First-principles data

Crystal  Space group  Functional  Remark  Formation energy per atom [eV/atom]  measured
ZnPbK2F6  Fm-3m  PET-MAD-S 1.6+D3(BJ) (machine-learned potential)  -  -2.75  -
Li6PO5F  F-43m  BLYP  doubtful: it includes the strain energy of another functional's geometry  -2.42  -
ZnPdRhCd  F-43m  DFT (LDA)  -  -0.34  -
Au2Cs4PAs  Amm2  MS1  -  -0.52  -
Li3Fr2I5  C2/m  DFT-PBEsol  -  -1.48  -
vanadium nitride  P-62m  DFT (r2SCAN)  -  -1.19  VN (Fm-3m): formation enthalpy -217.1 kJ/mol (298.15 K)
HgZn2CdSTe3  Amm2  rSCAN  doubtful: it includes the strain energy of another functional's geometry  -0.49  -
Al2Cu2Ag2ZrHf  P-4m2  DFT (r2SCAN)  -  -0.21  -
Hg4CdSe2Te3  I-4m2  PET-MAD-S 1.6 (machine-learned potential)  -  -0.30  -
ZrSn2S4Se2  P3m1  r2SCAN+D3(BJ)  -  -0.94  -
GaAl2K3Sb3H3  Cm  DFT (r2SCAN)  -  -0.44  -
Ru3Mo2Ti  P4/mmm  DFT (r2SCAN)  -  -0.14  -
Al4GaN2As3  I-4m2  rVV10  -  -0.51  -
Mg2Ca6N  Fm-3m  DFT (LDA)  -  -0.39  -
Y2BaSi6  R-3m  DFT (r2SCAN)  -  -0.41  -
scandium(III) telluride  R-3  DFT (r2SCAN)  -  -1.46  -
AlWTiC  P-3m1  DFT-PBEsol  -  -0.43  -
Be4S3O  P-43m  SevenNet-0 (machine-learned potential)  -  -1.30  -
AlInNa2SeS3  P1  PET-OMat-S (machine-learned potential)  -  -1.03  -
VTi2WC4  R3m  TM  doubtful: it includes the strain energy of another functional's geometry  -0.61  -
InTl2Au3O6  C2/m  MACE-MPA-0 (machine-learned potential)  -  -0.74  -
CaNiZn  Imma  MS-PBEl  doubtful: it includes the strain energy of another functional's geometry  -0.14  -
LuAP  R-3c  DFT (r2SCAN)  -  -3.56  -
Ti6Sn2O  P-3m1  r2SCAN+rVV10  doubtful: it includes the strain energy of another functional's geometry  -0.98  -
Zn2Ru2CaB  P4/mmm  hybrid DFT (HSE06)  -  -0.27  -
Zn2SrCs2Se2S2  C2/m  optB86b-vdW  doubtful: it includes the strain energy of another functional's geometry  -1.34  -
Sn2Ir  I4/mcm  RPA@r2SCAN  -  -0.28  -
c-boron arsenide  -  DFT-PBEsol  -  -0.02  -
AlInTe3  Cmc2_1  r2SCAN+D3(BJ)  -  -0.45  -
Mo2RuNb  F-43m  PET-OMAD-S (machine-learned potential)  -  -0.04  -
MgCaAsN3  P2_1  DFT-PBEsol  -  -0.65  -
LiZrRhGe  F-43m  DFT-PBEsol  -  -0.79  -